Computed values

a mean-field microkinetic model on rev-vdW-DF2 (worse than guessing on published processes) gives thermal ALD of NiAl on Al-terminated NiAl(100) from Ni(dmap)2, then Al(CH3CH(CH2)CH3)3 (doses: 10 Pa for 2 s then 100 Pa for 10 s, with 5 s purges, dmap: 1-dimethylamino-2-propoxide) (remark: this model missed its lab check; growth from the precursor alone may be false; the precursor already loosens a ligand as it lands; the model has no sink for the precursor's carbon, so any that stays limits growth; saturation is unsure, as dense layers rebuild the surface; by-products leave only because the model's crowding weakens their binding; unlimited, CVD-like growth from an endless supply of gas, off the film's composition, with solid C favoured; the co-reactant alone keeps depositing its own metal) a net Al loading per cycle at T = 100 °C of 140 atoms/nm² and a net Ni loading per cycle at T = 100 °C of 84 atoms/nm².
PBEsol on r²SCAN geometries predicts that Mg diffusion via vacancies in Re [P63/mmc, hexagonal] (on Re's site, paired with a vacancy of Re) (remark: the same calculation in r2SCAN missed its lab check on differences between solutes) has a Q with thermal equilibrium vacancies of 5.00 eV and a Q at fixed vacancy concentration of 1.50 eV.
r²SCAN+rVV10 predicts that the P21/c monoclinic phase of HfO2 with Sn dopants occupying 6.25% of cation sites (clamped to the polar phase's (001) plane at 0% biaxial strain, in its own lowest orientation, one quasi-random Hf30Sn2O64 cell) has a monoclinic angle β of 98.5 degrees, a volume per cation of 34.03 Å³ and an average in-plane normal stress, (σ1 + σ2)/2, tension positive of -0.4 GPa.
PBEsol on r²SCAN geometries predicts that a single interstitial Be atom in a-TiN (relaxed from the largest voids, mean over sites) (remark: not checked against measurements; a learned potential made the glass) has a solution energy relative to bulk Be of -0.48 eV.
r²SCAN on r²SCAN+rVV10 geometries gives a surface In atom (bonded to 5 O, and to O of the adsorbate; 0.9 Å below the adsorbate-free surface's top heavy atom) beside intact adsorbed EtOH on bare (111) surface of cubic bixbyite In2O3 (coverage 0.56 per nm²) an initial-state Bader charge of In (no core hole) of 1.92 e and an In Bader charge (core-hole state, incl. hole charge) of 2.35 e.
optB86b-vdW on r²SCAN geometries predicts that a substitutional Ni atom (Ni_Ta) in Ta [P42/mnm, tetragonal] (the lowest of the inequivalent sites) (remark: not checked against measurements) has a solution energy of Ni relative to bulk Ni of -0.44 eV.
G0W0@ωB97X-D3(BJ)//ωB97X-D3(BJ) gives gaseous HfCl4(CO) (name: carbonyltetrachlorohafnium) (remark: not checked against measurements) a BE of occupied level 1 (levels counted from the highest, degeneracies grouped) of 11.8 eV, a BE of occupied level 2 (levels counted from the highest, degeneracies grouped) of 12.0 eV, a BE of occupied level 3 (levels counted from the highest, degeneracies grouped) of 12.0 eV, a BE of occupied level 4 (levels counted from the highest, degeneracies grouped) of 12.6 eV, a BE of occupied level 5 (levels counted from the highest, degeneracies grouped) of 13.0 eV and a BE of occupied level 6 (levels counted from the highest, degeneracies grouped) of 13.3 eV.
DD-PBE0 on HSE06 geometries gives the Mg–W complex (Mg_Hf–W_Hf) in HfZrO4 [Pc, monoclinic] (polar orthorhombic phase, Hf and Zr in alternate (001) planes, charge +1, spin 1/2, about C1 symmetry, nucleus: W with 7 O at 1.77 to 2.27 Å, part of the defect, 3.77 Å from the atom with the most spin) a spin density integrated over the atom's Voronoi cell of 0.000 electrons.
DFT-r2SCAN gives the Ru_Cu-C_i pair in CuAl2 [I4/mcm, tetragonal] (θ phase structure, 96-site supercell, 2.39 Å apart, sharing 2 host neighbours, C beside 4 Al) (remark: not checked against measurements) a pair binding energy (positive when binding is favorable) of 0.210 eV.
rev-vdW-DF2 predicts that decomposition of NH3* to NH2* + H* on Ru/Si-terminated RuSi(110) in the CsCl structure type, preloaded with 10.3 Si/nm² (0.97 nm² cell) (remark: this method missed its lab check on clean surfaces' barriers) has a forward activation barrier from the adsorbed reactant of 0.43 eV, a reverse barrier height, Eb,rev, from products at infinite separation on the surface of 0.71 eV, an ETS − E(gas-phase reactant) of -0.32 eV and an ETS(covered) − ETS(clean), both relative to the gas phase of -0.77 eV.
RPBE on r²SCAN geometries predicts that an Y-on-Ti substitution (Y_Ti) in TiC [Fm-3m, cubic] (rich limits set by the pure elements or spontaneous vacancies, ignoring other compounds) (remark: not checked against measurements) has a heat of solution of bulk yttrium at the Ti-rich limit of 1.96 eV and a heat of solution of bulk yttrium at the C-rich limit of 1.46 eV.
DFT-r2SCAN gives a Zn atom (bonded to 4 O; 2.87 Å from the defect) at interstitial H (charge +1; as a hydroxyl; nearest metals Zn at 2.4 Å, Zn at 2.4 Å, Zn at 2.4 Å, Ga at 2.6 Å and Zn at 2.8 Å) in a-GaZnO (Ga:Zn = 1:2) (remark: not checked against measurements; a learned potential made the glass; includes a lasting rearrangement of the glass; without the cell's charged background, about 0.2 eV higher per unit of positive charge; with the core hole its sign may differ) a Zn 1s XPS binding energy shift (initial-state approximation) referenced to the mean of all Zn sites in the defect-free film of -0.65 eV and an initial-state ΔBE(Zn 1s) vs. the same atom without the defect of -0.24 eV.
DD-PBE0 on HSE06 geometries gives Al on C's site next to O on C's site in C [Fd-3m] (charge 0, spin 1/2, about Cs symmetry, nucleus: C with 4 C at 1.53 to 1.55 Å, 2.32 Å from the atom with the most spin, mean of 2 alike) a ¹³C isotropic hyperfine parameter a_iso of 41.6 MHz, a ¹³C anisotropic hyperfine parameter b (A∥ = a + 2b) of 5.03 MHz and a spin density integrated over the atom's Voronoi cell of 0.042 electrons.
r²SCAN molecular dynamics gives the recoil ejection of Cl from the surface of chlorinated monoclinic HfO2(-111) bearing 2.3 terminal Cl/nm² and 6.9 μ-Cl/nm² (kick along the outward normal to the Cl atom, which has 3 Cl-Hf bonds to the surface and lies 0.47 Å below the highest atom, 1.31 nm² cell at 0 K) (remark: not checked against measurements; the fragment may still share charge with the slab where its flight was stopped; from the kinematics of one elastic head-on hit from behind, so not a sputtering threshold) a binary-collision lower limit on the He ion energy needed for the threshold recoil of 16.0 eV, a binary-collision lower limit on the Ne ion energy needed for the threshold recoil of 6.32 eV, a binary-collision lower limit on the Ar ion energy needed for the threshold recoil of 5.86 eV, a binary-collision lower limit on the Kr ion energy needed for the threshold recoil of 6.99 eV, a binary-collision lower limit on the Xe ion energy needed for the threshold recoil of 8.72 eV and an incident e⁻ energy at the onset of ejection by direct momentum transfer of 87.0 keV.
rev-vdW-DF2 gives Al(Me-amd)Cl2 adsorbed on Al/Ru-terminated RuAl(110) (Me-amd: N,N'-dimethylacetamidinate) an adsorption zero-point energy difference, adsorbed minus free state of 0 eV, a net adsorbate charge (Bader partitioning of the electron density) of -0.14 e, a work function change upon adsorption at one adsorbate per 1.01 nm² of -0.59 eV and a wavenumber of the stiffest harmonic adsorbate mode of 3053 cm⁻¹.
DFT-HSE06 gives a Re-on-Ti substitution (Re_Ti) in rutile TiO2 (net spin 1 μB at charge +2 and 2 μB at charge +1, in a metastable form at charge +1) (remark: depends on the cell's size; the host also self-traps holes; such energies were too low in their lab check) an Eem^vert (h⁺ capture, initial q = +1) of 1.34 eV and a vertical excitation energy from the VBM to the defect level, initial charge state +2 of 3.07 eV.